## MgAl2O4 (R3m)
rigid-ion Morse (force field) results
relative energy vs. the Fd-3m polymorph: 19.25 meV per atom

## orthorhombic dititanium carbide (Pbcn, No. 60)
WC results
remark: doubtful: it includes the strain energy of another functional's geometry
relative energy vs. the Fd-3m polymorph: 54.33 meV per atom